DFT results

[DFT-PBEsol] individual Cu atom on the (211) surface of W: closest W separation at the energetically most favourable adsorption site = 2.46 Å, elevation above the unadsorbed surface's outermost atom at the energetically lowest site = 1.12 Å, atoms-in-molecules (AIM) charge at the lowest-energy site = -0.27 e, absolute Hirshfeld spin moment of the adatom at its most stable site = 0.00 Bohr magnetons